DFT results

| Compound | Space group | Case | Method | Remark | Result |
|---|---|---|---|---|---|
| amorphous InGaZnO4 of low density (4.75 g/cm³) | - | O atom (neighbours Ga at 1.88 Å (which has 4 O), In at 2.10 Å (5 O), In at 2.14 Å (5 O); 3.61 Å from the defect) at an O vacancy holding one H (charge -1; as H on metal; the missing O was bonded to 2 In, 1 Ga and 1 Zn; nearest metals In at 1.7 Å, Ga at 2.0 Å, In at 2.4 Å, Zn at 2.7 Å and Zn at 3.4 Å) | LAK ΔSCF on r2SCAN geometries | not checked against measurements; a learned potential made the glass; it may ionize in a larger cell; metals trap two of the electrons, and in HSE06 such forms are almost never as stable as charge +1; without the cell's charged background, about 0.2 eV higher per unit of positive charge | O 1s core-level binding energy shift relative to the O average in the defect-free film -0.34 eV |
| ZB gallium monoarsenide | - | O_As-N_As complex, charge 0, spin 1/2, about Cs symmetry, nucleus: As with 4 Ga at 2.45 to 2.46 Å, 6.28 Å from the atom with the most spin, mean of 2 alike | PBEsol on HSE06 geometries | this charge is never the stable one; rough, as it's sensitive to the k-mesh | arsenic-75 quadrupolar coupling constant CQ -8.12 MHz |
| initially bare ZrN(100), after adsorbing 7.2 F per nm² | - | 0.84 nm² cell | r2SCAN+rVV10 | from a provisional projection | mean F-Zr ICOHP for added F bonded to 1 Zr -7.11 eV; mean ICOBI per F–Zr bond, added F with 1 Zr neighbors 0.91 |
| bare W(110) | - | band of the C-C stretch of C bonded to three C and Ru (mixed with the antisymmetric deformation of CH3 bonded to C; one mode per cell) at the reacting site after the step Ru(dmbd)(CO)3 → Ru(dmbd)(CO)2* + CO* (dmbd = 2,3-dimethylbutadiene), 1.1 nm² cell | rev-vdW-DF2 | not checked against measurements; the product may have lower forms | IR band intensity per simulation cell (electric field along the surface normal) 3.9 km/mol |
| amorphous oxide of In and Ga in the atomic ratio 1:2 | - | O atom (bonded to 1 In and 2 Ga; 2.71 Å from the defect) at interstitial H (charge -1; as H on metal; nearest metals Ga at 1.7 Å, Ga at 1.9 Å, In at 3.3 Å, Ga at 3.4 Å and Ga at 3.4 Å) | LAK on r2SCAN geometries | such values missed their lab check; a learned potential made the glass; usually not the lowest form at this charge | nuclear quadrupole coupling constant C_Q of ¹⁷O 4.52 MHz |
| rhombohedral lanthanum aluminium oxide | R-3c | N_O-N_O complex, charge +2, C1 symmetry, atom: the other of the defect's two N, with 1 N, 1 Al and 2 La as neighbours | DFT-r2SCAN | - | highest single-atom vibrational wavenumber with all other atoms frozen 990 cm-1; middle principal Einstein frequency of the atom with the rest of the lattice held fixed 556 cm-1; lowest principal Einstein frequency of the atom with the rest of the lattice held fixed 490 cm-1 |
| scission of the Si-N bond of SiF3-N(SiH3)2 (a Si3N4 model cluster) by HF2⁻ in aqueous solution | - | 6 extra explicit H2O, [etchant] = 1 M, associative alternative to the lowest pathway found | LC-ωPBE-D3(BJ)/SMD//B3LYP-D4 | this method missed its lab check; rough, as a constrained structure stands in for a saddle; ωB97M-V's Si-N barriers are far below those from measured etch rates | overall free-energy barrier ΔG‡ (25 °C, largest climb from the reactants or any earlier minimum) 39.0 kJ mol⁻¹ |
| a shorted capacitor of tetragonal (P4mm) BaTiO3 (001) between Al(001) electrodes | - | 16 cation planes thick, ending in TiO2 below and BaO above, fcc Al strained to fit the film, started as one domain, polarized toward the top interface, polarity named as it started, planes counted from the interface that the polarization points away from | r2SCAN+rVV10 | not checked against measurements; the film split into two opposed domains, so its polarization and field are only means; an electrode reconstructed | average Bader charge of the cations in cation plane 1 2.02 e; average Bader charge of the cations in cation plane 2 1.56 e; average Bader charge of the cations in cation plane 3 2.26 e; average Bader charge of the cations in cation plane 4 1.56 e; average Bader charge of the cations in cation plane 5 2.27 e; average Bader charge of the cations in cation plane 6 1.56 e |